compound	symmetry	system	theory	result
Mg5Rh6Sn	Cmmm, orthorhombic	(010) facet, 13.1 Å thick	r²SCAN	average distance from each atom to its closest neighbor 2.660 Å; z_max − z_min of the slab's atomic positions 11.26 Å; shortest interatomic contact 2.616 Å
PbHfO3	R-3, rhombohedral	(11-20) facet, 11.3 Å thick	GGA-PBEsol	average distance from each atom to its closest neighbor 2.083 Å; z_max − z_min of the slab's atomic positions 10.12 Å; shortest interatomic contact 1.959 Å
Zr2N	I41/amd, tetragonal	(001) facet, 11.9 Å thick	r²SCAN	average distance from each atom to its closest neighbor 2.241 Å; z_max − z_min of the slab's atomic positions 9.810 Å; shortest interatomic contact 2.201 Å
NiAu	P4/nmm, tetragonal	(001) facet, 13.9 Å thick	GGA-PBEsol	average distance from each atom to its closest neighbor 2.507 Å; z_max − z_min of the slab's atomic positions 11.63 Å; shortest interatomic contact 2.380 Å
BaSrPtSi	R3m, rhombohedral	(11-20) facet, 8.5 Å thick	r²SCAN	average distance from each atom to its closest neighbor 2.756 Å; z_max − z_min of the slab's atomic positions 7.027 Å; shortest interatomic contact 2.358 Å
Pd6CuAs	I4/mmm, tetragonal	(100) facet, 8.1 Å thick	r²SCAN	average distance from each atom to its closest neighbor 2.576 Å; z_max − z_min of the slab's atomic positions 6.601 Å; shortest interatomic contact 2.440 Å
Fe2Co3Ga	P-3m1	(10-10) surface, 6.9 Å film	r²SCAN	average distance from each atom to its closest neighbor 2.396 Å; z_max − z_min of the slab's atomic positions 5.789 Å; shortest interatomic contact 2.330 Å
In	P4132	(001) surface, 4.0 Å film	r²SCAN	average distance from each atom to its closest neighbor 3.035 Å; z_max − z_min of the slab's atomic positions 4.026 Å; shortest interatomic contact 2.986 Å
Ga2BP3	P3m1, trigonal	(11-20) facet, 3.6 Å thick	HSE	average distance from each atom to its closest neighbor 2.079 Å; z_max − z_min of the slab's atomic positions 2.531 Å; shortest interatomic contact 1.857 Å
Mg3IrCu	Cmcm, orthorhombic	(110) facet, 8.6 Å thick	r²SCAN	average distance from each atom to its closest neighbor 2.587 Å; z_max − z_min of the slab's atomic positions 8.496 Å; shortest interatomic contact 2.520 Å
Hf2RuAl3	P63/mmc, hexagonal	(10-10) facet, 4.5 Å thick	r²SCAN	average distance from each atom to its closest neighbor 2.695 Å; z_max − z_min of the slab's atomic positions 3.146 Å; shortest interatomic contact 2.567 Å
orthorhombic CaTiO3	Pnma, orthorhombic	(001) facet, 8.0 Å thick	r²SCAN	average distance from each atom to its closest neighbor 1.969 Å; z_max − z_min of the slab's atomic positions 7.219 Å; shortest interatomic contact 1.757 Å
ZrCo2P2	-	(100) slab, about 7 Å thick, orientation given in the ordered crystal's axes, with nickel in place of the outermost cobalt	GGA-PBEsol	average distance from each atom to its closest neighbor 2.254 Å; separation of the outermost nuclei along the surface normal 5.804 Å; nearest-neighbour distance from a substitution site to the rest of the slab 2.127 Å
PdAu2	R-3m, rhombohedral	(11-20) facet, 5.7 Å thick	r²SCAN	average distance from each atom to its closest neighbor 2.730 Å; z_max − z_min of the slab's atomic positions 4.130 Å; shortest interatomic contact 2.721 Å
HfZr2MoC4	C2/m	(010) surface, 6.4 Å film	GGA-PBEsol	average distance from each atom to its closest neighbor 2.106 Å; z_max − z_min of the slab's atomic positions 4.758 Å; shortest interatomic contact 2.010 Å
CaAl2Te4	P4/nbm, tetragonal	(100) facet, 4.0 Å thick	HSE	average distance from each atom to its closest neighbor 2.725 Å; z_max − z_min of the slab's atomic positions 2.650 Å; shortest interatomic contact 2.628 Å